Calculated properties

With r²SCAN+rVV10, we obtain for interstitial Ti in alpha-SnO [P4/nmm] a distance between Ti and its nearest neighbor O in the +2 charge state of 1.92 Å and a distance between Ti and its nearest neighbor O in the +1 charge state of 1.93 Å.